Computed values

Compound  Symmetry  Case  Functional  Remark  Result  measured
BaReOs3Si4  Pm  -  Meep, on r2SCAN  -  photomask dense-line image contrast 96.7 %; mask-induced best-focus difference between two pitches 6.0 nm  -
BeO5Si2  Ccc2  temperature: 300  Boltzmann equation in PET-MAD, on a structure that the potential relaxed and DFT didn't  -  relative weight of the Wigner coherence term in κ_lat at 300 K (BTE with an ML interatomic potential) 7.41 %; MLIP-BTE ratio of four-phonon to total scattering for heat-conducting modes at T = 300 K 15.5 %; phonon mean-free-path at a normalised accumulated thermal conductivity of 0.5 at 300 K (Peierls–Boltzmann equation, ML interatomic potential) 25.7 nm; aa component of the lattice thermal conductivity tensor at 300 K (phonon Boltzmann equation, ML interatomic potential) 7.89 W m-1 K-1; κL along b at 300 K (BTE, MLIP) 7.05 W m-1 K-1; c-axis lattice thermal conductivity at 300 K from the Boltzmann transport equation with a machine-learned potential 9.42 W m-1 K-1  -
SrZn2(AsO4)2  P21/c  -  HSE06  -  calculated smallest direct band-gap energy Eg,dir 5.08 eV  -
L12 Ni3Pt  -  -  r2SCAN  -  formation energy -0.09 eV/atom  -
GeMg2O4  Fd-3m  temperature: 300  r2SCAN  -  lattice contribution to the c-axis thermal conductivity at 300 K from Boltzmann transport theory at the r2SCAN level 34.28 W m-1 K-1  -
Tl2SnTe3  Immm  -  r2SCAN+rVV10  -  crystallographic density Dx 7.89 g/cm^3; energy relative to competing phases 61 meV per atom; cohesive energy Ec 2.84 eV/atom; density of states at the Fermi level 0.66 per eV per atom  Tl2SnTe3 (orthorhombic, Pnma): density 7.53 g/cm³ (directly measured)
GeSbSe  C2/m  -  r2SCAN+rVV10  -  magnetic moment 0.00 Bohr magnetons per atom  -
Al2As3InMgSe  Pmm2  -  HSE06  -  atomic volume 25.1 Å3/atom  -
AlBe2  Fd-3m  spin-orbit: if heavy  anisotropic Eliashberg theory in r2SCAN  -  Tc (anisotropic Eliashberg, r2SCAN, any SOC correction included) 7.2 K  -
NaCaGaNF  P4/nmm  -  r2SCAN  -  B0 71 GPa  -
DyCuSi  P63/mmc  -  r2SCAN  -  B0 103 GPa  -
AcCd2Zn2  I4/mmm  -  r2SCAN  -  B0 62 GPa  -
Co2Fe6Mn  C2/m  (421) surface  r2SCAN  -  workfunction 3.77 eV  -
AlS2SeY  Pnma  -  r2SCAN+rVV10  -  formation energy -1.71 eV/atom  -
BaO6PbPoZr  C2/c  (101) surface  r2SCAN  -  ionization potential 5.00 eV  -
CsFe4Te4  C2/m  -  r2SCAN  -  crystallographic density Dx 5.72 g/cm^3; energy relative to competing phases 107 meV per atom; cohesive energy Ec 3.44 eV/atom; density of states at the Fermi level 0.52 per eV per atom  -
AgCu4O8Y  I-4  -  r2SCAN  -  crystallographic density Dx 6.34 g/cm^3; energy relative to competing phases 10 meV per atom; cohesive energy Ec 4.44 eV/atom  -
Bi2Rh  Fm-3m  -  r2SCAN+D3  -  elastic shear modulus 24 GPa; Young's modulus E 66 GPa  -
SrAlTh2TaO9  P21  -  HSE06  -  calculated smallest direct band-gap energy Eg,dir 5.57 eV  -
CsP2ScSe6  P213  -  r2SCAN+rVV10  -  B0 25 GPa  -
Cu11Zn3GeS15  Cm  -  r2SCAN  -  energy relative to competing phases 21 meV per atom  -
Cs3MnO4  I-42m  -  r2SCAN+U  the magnetic order is undecided  magnetic moment 0.25 Bohr magnetons per atom  -
Sb2SnTe4  P63mc  temperature: 600, bands: hse06, carriers: holes, doping: 19  AMSET without the carriers' screening of phonons (r2SCAN's bands fitted to HSE06's, with spin-orbit coupling)  -  thermoelectric power from AMSET for 10¹⁹ holes/cm³ at 600 K 224 μV K⁻¹; peak thermoelectric power factor (PF) for holes calculated with AMSET at 600 K 15.9 μW/(cm K²); peak thermoelectric power factor (PF) for holes along the most favorable axis calculated with AMSET at 600 K 25.6 μW/(cm K²); best-to-worst-axis S²σ ratio at 600 K from AMSET, at the hole concentration that maximises the best-axis S²σ 2.1; maximum p-type thermoelectric figure of merit at 600 K (assumed κL) 0.45  -
H4K2Pt  P4/mmm  carriers: electrons  a model fitted to full electron-phonon transport (PBEsol, on bands fitted to HSE06's, with spin-orbit coupling)  -  peak directionally averaged thermoelectric power factor for electrons, predicted by a model fit to full matrix elements 3.5 μW/(cm K²)  -
Ba3O12Ta4  Im-3m  -  r2SCAN  -  B0 204 GPa  -
LiMgSn  F-43m  -  r2SCAN+rVV10  -  atomic volume 24.5 Å3/atom  -
N2Tb3Y  P63/mmc  -  r2SCAN  -  formation energy -1.26 eV/atom  -
CdIn4P4S  R3m  -  r2SCAN  -  magnetic moment 0.00 Bohr magnetons per atom  -
CaCoO3  Pnma  (100) surface  r2SCAN  -  ionization potential 6.00 eV  -
SrBi2O4  C2/m  -  Meep, on r2SCAN with the gap of HSE06  -  polarization extinction ratio (PER) of the wire grid at 193 nm 29.9 dB; TM transmittance of the wire-grid polarizer at 193 nm 31 %  -
AgScSe2  P-3m1  -  AMSET without the carriers' screening of phonons (r2SCAN's bands fitted to HSE06's, with spin-orbit coupling)  -  p-type carrier mobility at 300 K computed with AMSET 98 cm²/Vs; peak thermoelectric power factor (PF) for holes calculated with AMSET at 300 K 2.9 μW/(cm K²); thermoelectric power from AMSET for 10¹⁹ holes/cm³ at 300 K 160 μV K⁻¹; maximum p-type thermoelectric figure of merit at 300 K (assumed κL) 0.08; μh (AMSET, 300 K, second-best axis) 123 cm²/Vs; 1/τ_POP (holes, pure crystal, 300 K) 53.6 per ps  -
AcLuO6RaTi  F-43m  -  PBE0  -  calculated band gap 5.29 eV  -